Simulation summary

amorphous SiO₂ surface model (OH coverage = 4.1 nm⁻²), band of the antisymmetric deformation of CH3 bonded to N (mixed with the antisymmetric deformation of CH3 bonded to C; scissor of CH2 bonded to C and N; 6 modes per cell) at the reacting site after the step O-H* + Hf(NEtMe)4 → O-Hf(NEtMe)3* + HNEtMe, slab model with a cell area of 1.5 nm²; r²SCAN+rVV10 (remark: such values missed their lab check in r2SCAN+rVV10; one small patch, and a learned potential made the glass; the product may have lower forms); ω_harm (lowest mode of the band) 1450 cm^-1; ν̃_harm of the band's highest-wavenumber component 1498 cm^-1